{"compound": "amorphous In-Ga-Zn oxide (In:Ga:Zn = 5:1:6)", "system": "Zn atom (neighbours O at 1.93, 1.96, 2.02 and 2.07 Å; nearest metal In at 2.86 Å; 4.72 Å from the defect) at an O vacancy holding one H (charge 0; as H on metal; the missing O was bonded to 2 In and 2 Zn; nearest metals In at 1.8 Å, In at 2.0 Å, In at 2.5 Å, Zn at 2.5 Å and Zn at 2.8 Å)", "method": "LAK on r²SCAN geometries", "remark": "a learned potential made the glass; it may ionize in a larger cell; this form is never the stable one in HSE06", "s-channel spin population in the atom's projector augmented-wave sphere [electrons]": 0.003, "atomic p spin population (PAW sphere) [electrons]": 0.002, "d contribution to the atomic spin moment inside the PAW sphere [electrons]": 0.002}
{"compound": "amorphous InGaZnO4 generated with a cooling rate of 3 K/ps", "system": "In atom (neighbours O at 2.10, 2.15, 2.15, 2.15, 2.21 and 2.52 Å; nearest metal Zn at 2.92 Å; 3.08 Å from the defect) at interstitial H (charge 0; as H on metal; nearest metals Zn at 1.8 Å, Zn at 2.1 Å, In at 2.6 Å, Zn at 2.8 Å and In at 3.1 Å)", "method": "HSE06 on r²SCAN geometries", "remark": "a learned potential made the glass; the structure isn't a minimum in HSE06; this form is never the stable one in HSE06", "s-channel spin population in the atom's projector augmented-wave sphere [electrons]": -0.001, "atomic p spin population (PAW sphere) [electrons]": -0.001, "d contribution to the atomic spin moment inside the PAW sphere [electrons]": 0.000}